As5BGa3In (Cm); r2SCAN+D3(BJ)-ATM; ΔHf: -0.3 eV atom⁻¹